[PBE+D3(BJ)] SnSiO₄ in #82, -0.5% biaxial strain in the (110) plane (remark: doubtful): orientationally averaged effective hole mass (harmonic average) = 4.415 m_e
[rSCAN] Ga₂AlBN₄ in #6 (remark: doubtful): orientationally averaged effective hole mass (harmonic average) = 0.564 m_e
[PBEsol] La3AlO6 in Pm (remark: doubtful: it relaxed to a cell whose proportions differ from the given one's by over 8%): orientationally averaged effective hole mass (harmonic average) = 2.482 m_e
[r2SCAN] WMoS₂Se₂ in #6, -1.5% biaxial strain in the (001) plane: orientationally averaged effective hole mass (harmonic average) = 0.857 m_e
[PBEsol] TiO₂ (titania) in #137, at 8 GPa (remark: doubtful): orientationally averaged effective hole mass (harmonic average) = 1.055 m_e [measured: TiO2 (anatase, I41/amd) at ambient pressure: hole mass = 0.8 m_e (298 K)]
[PBE] Pb₂SnHfO₆ in #160 (remark: doubtful): orientationally averaged effective hole mass (harmonic average) = 1.797 m_e
[PW91] Ge₂SSe in #11, -0.8% uniaxial strain along [100]: orientationally averaged effective hole mass (harmonic average) = 0.449 m_e
[GFN1-xTB (tight binding)] SnSi₅Ge₆ in #6: orientationally averaged effective hole mass (harmonic average) = 0.159 m_e, G_VRH = 35.40 GPa, modulus of elasticity (Hill average) = 91.58 GPa, ν_H = 0.294, empirically predicted hardness H_V = 5.345 GPa
[PBEsol] SnGeO₄ in #113, +4.5% shear strain between [001] and [110]: orientationally averaged effective hole mass (harmonic average) = 1.413 m_e, strain-induced change in total energy = 7.194 meV per atom, shear component of the stress tensor = 4.739 GPa
[LAK] GeCP₂H₅I₃ in #38: orientationally averaged effective hole mass (harmonic average) = 0.836 m_e
[r2SCAN] Zn₂SSe in #156, +1.5% uniaxial strain along [11-20]: orientationally averaged effective hole mass (harmonic average) = 0.430 m_e, strain-induced change in total energy = 1.240 meV per atom, σ (uniaxial, tension positive) = 1.304 GPa
[r2SCAN+rVV10] HfZr2O6 in C2 (remark: doubtful): orientationally averaged effective hole mass (harmonic average) = 2.176 m_e
[mBJ] tetragonal YOCl in P4/nmm, +3% biaxial strain in the (001) plane, other dimensions held (remark: doubtful): orientationally averaged effective hole mass (harmonic average) = 1.317 m_e
[PBE] ScGaN₂ in #156, +1% biaxial strain in the (11-20) plane (remark: doubtful): orientationally averaged effective hole mass (harmonic average) = 2.608 m_e
[LDA] calcite-type gallium borate in #167, +2% biaxial strain in the (10-10) plane (remark: doubtful): orientationally averaged effective hole mass (harmonic average) = 1.611 m_e
[LDA] Ta₃VO₁₀ in #6, +3.6% biaxial strain in the (001) plane, other dimensions held (remark: doubtful): orientationally averaged effective hole mass (harmonic average) = 3.040 m_e, strain-induced change in total energy = 42.02 meV per atom
[PBEsol] InAl₅N₆ in #8, -1.5% uniaxial strain along [100], other dimensions held (remark: doubtful): orientationally averaged effective hole mass (harmonic average) = 0.915 m_e
[WC] KNbO₃ (potassium niobium oxide) in #99, -2.25% uniaxial strain along [110], other dimensions held (remark: doubtful): orientationally averaged effective hole mass (harmonic average) = 1.429 m_e
[rSCAN] InGa₂PAs₂ in #44: orientationally averaged effective hole mass (harmonic average) = 0.127 m_e
[PBE] Pb₂ZrSnO₆ in #107 (remark: doubtful): orientationally averaged effective hole mass (harmonic average) = 0.724 m_e
[r2SCAN] wurtzite boron phosphide: orientationally averaged effective hole mass (harmonic average) = 0.343 m_e
[WC] Cd₄CCl₄ in #139: orientationally averaged effective hole mass (harmonic average) = 1.328 m_e
[PBEsol] Hf3Zr2O10 in R-3m: orientationally averaged effective hole mass (harmonic average) = 0.706 m_e
[LDA] W₄S₅Se₃ in #156, -3% biaxial strain in the (0001) plane: orientationally averaged effective hole mass (harmonic average) = 1.153 m_e